First-principles data

| Compound | Case | Method | Remark | Relaxation volume (charge -1, Fermi level at the valence band top) [Å³] | Relaxation volume (charge -1, Fermi level at the conduction band bottom) [Å³] | Slope of the formation energy with tensile biaxial strain in the (001) plane (charge -1, Fermi level at the valence band top) [meV/%] | Slope of the formation energy with tensile strain under uniaxial stress along [100] (charge -1, Fermi level at the valence band top, minimum over orientations) [meV/%] | Slope of the formation energy with tensile strain under uniaxial stress along [100] (charge -1, Fermi level at the valence band top, maximum over orientations) [meV/%] |
|---|---|---|---|---|---|---|---|---|
| 4H-SiC | carbon vacancy paired with scandium substituting for silicon, lowest-energy configuration for each charge state | r2SCAN | the spin is unsure; not checked against measurements | 4.9 | 4.5 | 13 | -37 | 90 |